First-principles data

- zinc-blende AlAs (F4̄3m, #216), C substituting for As, charge -1, no free-carrier scattering: PBEsol (partly with r2SCAN force constants) + T-matrix and Boltzmann transport (remark: the same calculation in r2SCAN missed its lab check on dopants that give free carriers; the defect's scattering is probably a little low) threshold defect concentration (10% decrease in lattice thermal conductivity κ_lat, 300 K) 8.5e+18 cm⁻³, threshold defect concentration (50% decrease in lattice thermal conductivity κ_lat, 300 K) 1.3e+20 cm⁻³
- beta-Si₃N₄, Er substituting for Si, charge -1, no free-carrier scattering, 1e20 defects/cm³, averaged over directions: HSE06 (partly with r2SCAN force constants) + T-matrix and Boltzmann transport (remark: the same calculation in r2SCAN missed its lab check on dopants that give free carriers; the defect's scattering is probably a little low; this method makes the pure crystal's conductivity far too high) additional thermal resistivity at 300 K 15 m K/kW
- gaseous Mo(NtBu)2, name: bis(tert-butylimido)molybdenum: ωB97M-V without VV10//ωB97X-D3(BJ) (remark: a ground state's spin is unsure) permanent dipole moment 0.62 D
- one Ca atom on free-standing graphene with a single C vacancy, where it lands, in a periodic sheet of 71 atoms: r2SCAN+rVV10 work function on the side with the atom 2.95 eV